Calculated properties

orthorhombic Ti3SiB (Cmcm, no. 63), cell parameters taken from Ti3SiC; DFT (PBEsol); mean density of states in a window of roughly ±0.2 eV centred on E_F: 0.679 states/eV per atom; Voigt–Reuss–Hill shear modulus: 100.7 GPa; modulus of elasticity (Hill average): 256.0 GPa; ν_H: 0.271; longitudinal sound speed in the polycrystalline material: 8.368 km s⁻¹; shear sound speed (polycrystalline): 4.687 km s⁻¹
CoRhNiAg (Cmm2); DFT (PBEsol); mean density of states in a window of roughly ±0.2 eV centred on E_F: 1.366 states/eV per atom; ⟨v_F⟩: 2.367 10⁵ m/s; degree of spin polarisation around E_F: -56.93 %; maximum atom-resolved spin moment: 1.870 Bohr magnetons
tetragonal Ti2Zr2O (P4/mmm, no. 123), cell parameters taken from Hf2Zr2O; DFT (PBEsol); mean density of states in a window of roughly ±0.2 eV centred on E_F: 0.968 states/eV per atom; Voigt–Reuss–Hill shear modulus: 56.88 GPa; modulus of elasticity (Hill average): 142.3 GPa; elastic stiffness coefficient c11: 185.5 GPa; elastic stiffness coefficient c12: 70.30 GPa; elastic stiffness coefficient c13: 66.82 GPa
trigonal Ta2MoSe4Te2 (P3m1, no. 156), biaxially strained by +3% in the (0001) plane; rVV10; mean density of states in a window of roughly ±0.2 eV centred on E_F: 0.756 states/eV per atom; strain energy: 21.77 meV/atom; ⟨σ_∥⟩ (tension positive): 4.377 GPa
tetragonal Cu5SnPb (P4/mmm, no. 123); DFT (r2SCAN); mean density of states in a window of roughly ±0.2 eV centred on E_F: 0.298 states/eV per atom
Sc2Ti6N (Fm-3m); revTPSS; mean density of states in a window of roughly ±0.2 eV centred on E_F: 1.271 states/eV per atom
In2Al3N3P2 (R3m), +1.5% uniaxial strain along [0001]; DFT (PBEsol); mean density of states in a window of roughly ±0.2 eV centred on E_F: 0.129 states/eV per atom; strain energy: 2.469 meV/atom; uniaxial stress σ (positive in tension): 3.100 GPa
hexagonal LaPtPdIn (P63mc, no. 186); DFT (r2SCAN); mean density of states in a window of roughly ±0.2 eV centred on E_F: 0.510 states/eV per atom
cubic BaPbSnBiO6 (F-43m, no. 216); hybrid DFT (HSE06); mean density of states in a window of roughly ±0.2 eV centred on E_F: 0.096 states/eV per atom
tetragonal NbRu2Fe (P4/mmm, no. 123); WC; mean density of states in a window of roughly ±0.2 eV centred on E_F: 0.808 states/eV per atom; ⟨v_F⟩: 3.046 10⁵ m/s; degree of spin polarisation around E_F: -45.51 %; maximum atom-resolved spin moment: 3.009 Bohr magnetons
MoCr4Zn (F-43m); DFT (LDA); mean density of states in a window of roughly ±0.2 eV centred on E_F: 0.454 states/eV per atom
monoclinic LuAg5 (C2/m, no. 12); r2SCAN+SOC; mean density of states in a window of roughly ±0.2 eV centred on E_F: 0.377 states/eV per atom